Calculated properties

tetragonal LaCu<sub>4</sub>P<sub>3</sub> (P4/nmm), (113) slab / DFT-r2SCAN / surface energy 0.9 J/m²
cubic VTc<sub>2</sub>Sb (Fm-3m) / r²SCAN+rVV10 / ΔH<sub>f</sub> -0.2 eV atom⁻¹
hexagonal HoScRe<sub>3</sub>Os (P6<sub>3</sub>mc) / DFT-r2SCAN / B<sub>0</sub> 231 GPa
cubic Ca<sub>4</sub>Se<sub>3</sub>S (Pm-3m) / r²SCAN+rVV10 / ΔH<sub>f</sub> -2.4 eV atom⁻¹
tetragonal KCo<sub>4</sub>Ga<sub>5</sub> (P4/nmm) / r²SCAN+rVV10 / ΔH<sub>f</sub> -0.1 eV atom⁻¹
hexagonal Ta<sub>36</sub>InSi<sub>17</sub>C<sub>18</sub> (P-6m2) / DFT-r2SCAN / B<sub>0</sub> 234 GPa
CuAl5S8 (F-43m) / r²SCAN+rVV10 / computed band gap 1.8 eV
Cs2MgZnAs2 (P-4m2) / r²SCAN+rVV10 / average volume per atom 29 Å³ per atom
monoclinic Ca<sub>2</sub>Al<sub>6</sub>O<sub>11</sub> (C2/m) / DD-r²SCANH / computed band gap 8.7 eV
cubic Nb<sub>6</sub>CuTe (Pm-3), (201) slab / DFT-r2SCAN / surface energy 2.0 J/m²
monoclinic CeGe₂₄Si₁₁O₇₂ (P2) / DFT-r2SCAN / volumetric mass density 3.38 g/cm^3 / decomposition energy (negative if stable) 94 meV atom⁻¹ / energy of cohesion 5.41 eV atom⁻¹
monoclinic Pd<sub>3</sub>Cu<sub>2</sub>Au<sub>10</sub> (Cm) / DFT-r2SCAN / average volume per atom 16 Å³ per atom
orthorhombic Li<sub>3</sub>Ti<sub>3</sub>Ta<sub>5</sub>Ir<sub>8</sub>Si<sub>8</sub> (Amm2) / DFT-r2SCAN / volumetric mass density 11.25 g/cm^3 / decomposition energy (negative if stable) 35 meV atom⁻¹ / energy of cohesion 6.52 eV atom⁻¹
orthorhombic Ca<sub>2</sub>Cu<sub>2</sub>Ga (Immm) / DFT-PBEsol / magnetic moment 0.0 μB/atom
Os4GeSi3 (R3) / DFT-r2SCAN / volumetric mass density 13.81 g/cm^3 / decomposition energy (negative if stable) 54 meV atom⁻¹ / energy of cohesion 6.49 eV atom⁻¹
monoclinic Cd<sub>6</sub>(OH)S<sub>5</sub>Cl (P2<sub>1</sub>/m) / DD-RSH-CAM with spin-orbit coupling / computed band gap 3.0 eV